First-principles data

We ran PBEsol on Bi2ScAlO6 [P-6m2] and found that its CBM effective mass is 0.29 m_e.
When GeSi3O8 [Pmmm] is calculated with LDA, the CBM effective mass is 0.51 m_e.